DFT results

* Au2Ag2GaSn7 intermetallic (P1, no. 1), middle pair: SevenNet-0 (machine-learned potential) (remark: doubtful) interaction energy of the pair (negative for attraction) -0.009 eV
* Au2TaZr7C4As2 (P3m1, no. 156), middle pair: CHGNet 0.3.0 (machine-learned potential) (remark: doubtful: the cell, or its vacuum, may be too small for this result) interaction energy of the pair (negative for attraction) 0.260 eV
* Pd8ON15 (P1, no. 1), far pair: r2SCAN (remark: doubtful) interaction energy of the pair (negative for attraction) -0.061 eV
* NaZn7O8 (P-4m2), far pair: CHGNet 0.3.0 (machine-learned potential) interaction energy of the pair (negative for attraction) 0.694 eV
* Zn7AlS5Te3 (P1, no. 1), middle pair: MS-B86bl (remark: doubtful: it includes the strain energy of another functional's geometry) interaction energy of the pair (negative for attraction) 0.055 eV
* FeCo11Ni3Cu3 intermetallic (P3, no. 143), far pair: EAM (force field) interaction energy of the pair (negative for attraction) -0.009 eV
* Zr9Mo3PdRh5 intermetallic (P-31m, no. 162), middle pair: HSE06 (remark: doubtful: it includes the strain energy of another functional's geometry) interaction energy of the pair (negative for attraction) -0.296 eV
* Al2Mo2B7C (P1, no. 1), middle pair: SG4 (remark: doubtful: it includes the strain energy of another functional's geometry) interaction energy of the pair (negative for attraction) 0.009 eV
* Ru4SeCl9Br2 (P1), middle pair: r²SCAN+D3(BJ)-ATM (remark: doubtful: it includes the strain energy of another functional's geometry) interaction energy of the pair (negative for attraction) -0.060 eV
* Co7Al11Ge (P1), middle pair: LDA (remark: doubtful: it includes the strain energy of another functional's geometry) interaction energy of the pair (negative for attraction) 0.206 eV
* zirconium vanadium bismuth carbide Zr6V5BiC2 (R3m, no. 160), far pair: PET-OMAD-S (machine-learned potential) interaction energy of the pair (negative for attraction) 0.250 eV
* gallium tantalum telluride Ga8TaTe7 (Pm, no. 6), middle pair: LDA (remark: doubtful: it includes the strain energy of another functional's geometry) interaction energy of the pair (negative for attraction) -1.228 eV